Computed values

With transition-state theory on optB88-vdW//r2SCAN+rVV10, we obtain for the reaction CoCp(CO)2 → Co(C5H5)(CO)* + CO (CoCp(CO)2 = dicarbonyl(cyclopentadienyl)cobalt) at a full inhibitor layer of acetic acid (bound by AcOH + OH* → C2H3O2* + H2O; 3.4 per nm²) on a-SiO₂ with a surface OH coverage of 4.1 per nm² (10 Pa gas pressure, 1.45 nm² cell) (remark: not checked against measurements; from a constrained structure, not a true saddle; one patch of a glass that a learned potential made; the slab has a lower form; with estimated vibrations) a log10 of the first-order rate constant for reaction of the adsorbed species, in s⁻¹, at 250 °C of -9.0.

With transition-state theory on optB88-vdW//r2SCAN+rVV10, we obtain for the reaction O-H* + Hf(OiPr)4 → O-Hf(OiPr)3* + iPrOH (Hf(OiPr)4 = tetraisopropoxohafnium) at a full inhibitor layer of (dimethylamino)trimethylsilane (bound by SiMe3(NMe2) + H* → SiC3H9* + C2H7N; 2.5 per nm²), less one molecule per cell, on a-HfO₂ with a surface OH coverage of 6.7 per nm² (10 Pa gas pressure, 1.19 nm² cell) (remark: not checked against measurements; one patch of a glass that a learned potential made; with estimated vibrations) a log10 of the first-order rate constant for reaction of the adsorbed species, in s⁻¹, at 250 °C of 8.2.

With transition-state theory on rev-vdW-DF2//r2SCAN+rVV10, we obtain for the reaction SiH3(NiPr2) → SiH3* + NiPr2* (SiH3(NiPr2) = (diisopropylamino)silane) at a full inhibitor layer of butanethiol (bound by BuSH → C4H9S* + ½ H2; 6.1 per nm²) on clean (110) surface of tungsten (10 Pa gas pressure, 1.48 nm² cell) (remark: not checked against measurements; from a constrained structure, not a true saddle; the inhibitors move aside, over an unknown barrier; with estimated vibrations) a log10 of the first-order rate constant for reaction of the adsorbed species, in s⁻¹, at 250 °C of -55.9.